Calculated properties

PET-OMAD-S (machine-learned potential) run on MoSn2 (space group I4/mcm) finished: lowest ω_opt(Γ) (< 0 if imaginary) = 103.1 cm^-1
PBEsol run on CsGaTe2 (space group C2/c) (remark: without LO-TO splitting) finished: highest-frequency Γ mode without LO–TO splitting = 228 cm^-1